{"compound": "amorphous InGaZnO4 (cooled at 270 K/ps)", "system": "O atom (bonded to 2 Ga and 2 Zn at 1.99 to 2.19 Å), defect-free, quenched sample 6", "method": "r2SCAN with semicore states", "remark": "such values missed their lab check; a learned potential made the glass", "C_Q(¹⁷O) [MHz]": 2.39}